At the HSE06 hybrid DFT level, Fd-3m Ge(110) on I-42d CuAlSe2(110) (remark: not checked against measurements) shows an Ev(film) - Ev(substrate) of 1.25 eV and an Ec(film) - Ec(substrate) of -0.34 eV. According to r2SCAN+rVV10, the InP (100) (F-43m)/ZnSe (100) (F-43m) interface, fit 2 has an Ev(film) - Ev(substrate) of 0.01 eV. At the r2SCAN+rVV10 with HSE06 band edges level, the RbI (100) (Fm-3m)/BN (0001) (P63/mmc) interface shows an Ev(film) - Ev(substrate) of 0.97 eV and an Ec(film) - Ec(substrate) of 0.06 eV. According to r2SCAN+rVV10 with HSE06 band edges, Fm-3m NdN(100) on R-3c Al2O3(11-23) (remark: 4f levels left out) has an Ev(film) - Ev(substrate) of 3.08 eV and an Ec(film) - Ec(substrate) of -4.62 eV.